We ran r2SCAN on the tantalum vanadium oxide TaVO5 [No. 62] and found that its bulk modulus K is 124 GPa.
We ran r²SCAN+rVV10 on the hafnium telluride HfTe4 [No. 11] and found that its bulk modulus K is 24 GPa.